First-principles data

Within r²SCAN, tetragonal Au2 Ga1 Ti3 in No. 123 is found to have a number of 4p electrons per gallium atom in filled states of 2.5 and a DOS-weighted average of E − E_F over occupied Ga 4p states of -3.23 eV. Within r2SCAN+rVV10, Cs5Rb3Br8 in R-3m is found to have an electron band mass of 0.39 mₑ.